Computed values

[DFT (r2SCAN)] scandium trialuminide (Pm-3m), freestanding NW (wire axis ∥ [100], D = 0.65 nm), 8 atoms per unit cell, composition Al6Sc2: share of the bulk's bonds lost in the ideal cut (bonds of up to 3.47 Å) = 44 %, share of undercoordinated atoms in the ideal cut = 100 %
[DFT (r2SCAN)] NiSi2 (Fm-3m), free-standing 0.86 nm diameter [100] nanowire, 24 atoms per repeat, as Ni8Si16: share of the bulk's bonds lost in the ideal cut (bonds of up to 2.8 Å) = 27 %, share of undercoordinated atoms in the ideal cut = 75 %
[DFT (r2SCAN)] Cu (Fm-3m), free-standing 0.85 nm diameter [111] nanowire, 31 atoms per repeat: share of the bulk's bonds lost in the ideal cut (bonds of up to 3.03 Å) = 29 %, share of undercoordinated atoms in the ideal cut = 77 %